[r²SCAN] Si2CN4 in Aea2, Pt_C: distance from the Pt atom to its nearest neighbour, N (charge -2) = 1.79 Å, displacement of the Pt atom from the lattice site (charge -2) = 0.57 Å, distance from the Pt atom to its nearest neighbour, N (charge -3) = 1.96 Å, displacement of the Pt atom from the lattice site (charge -3) = 0.78 Å, distance from the Pt atom to its nearest neighbour, N (charge -4) = 2.01 Å, displacement of the Pt atom from the lattice site (charge -4) = 1.21 Å